## CaH2P2O7 (C2/c), electrons
r2SCAN+SOC results
thermoelectric power (TEP) at 600 K with doping of 1e+18 per cubic centimetre: -502 μV/K
thermoelectric power (TEP) at 600 K with doping of 1e+19 per cubic centimetre: -306 μV/K
thermoelectric power (TEP) at 600 K with doping of 1e+20 per cubic centimetre: -130 μV/K

## rhombohedral HgZnO2 (R-3m, No. 166), mobile electrons
HSE06+SOC results
thermoelectric power (TEP) at 600 K with doping of 1e+18 per cubic centimetre: -547 μV/K
thermoelectric power (TEP) at 600 K with doping of 1e+19 per cubic centimetre: -356 μV/K
thermoelectric power (TEP) at 600 K with doping of 1e+20 per cubic centimetre: -209 μV/K
thermoelectric power (TEP) at 600 K with doping of 1e+21 per cubic centimetre: -87 μV/K

## orthorhombic RuSi2 (Cmce, No. 64), mobile electrons
HSE06+SOC results
thermoelectric power (TEP) at 600 K with doping of 1e+18 per cubic centimetre: -637 μV/K
thermoelectric power (TEP) at 600 K with doping of 1e+19 per cubic centimetre: -441 μV/K
thermoelectric power (TEP) at 600 K with doping of 1e+20 per cubic centimetre: -261 μV/K
thermoelectric power (TEP) at 600 K with doping of 1e+21 per cubic centimetre: -139 μV/K

## CaZnTi2O6 (C2/c), holes
r2SCAN+SOC results
thermoelectric power (TEP) at 600 K with doping of 1e+18 per cubic centimetre: 758 μV/K
thermoelectric power (TEP) at 600 K with doping of 1e+19 per cubic centimetre: 560 μV/K
thermoelectric power (TEP) at 600 K with doping of 1e+20 per cubic centimetre: 362 μV/K
thermoelectric power (TEP) at 600 K with doping of 1e+21 per cubic centimetre: 174 μV/K